B3N2P (I-4m2, No. 119) / PET-MAD-S 1.6 (machine-learned potential) / compression modulus 252 GPa
L21 Cu2InZr / PET-OMAD-S (machine-learned potential) / compression modulus 120 GPa
MoN3W2 (P-6m2, No. 187) / r²SCAN / compression modulus 373 GPa
Al2C2TiW3 (P3m1, No. 156) / PBEsol / compression modulus 195 GPa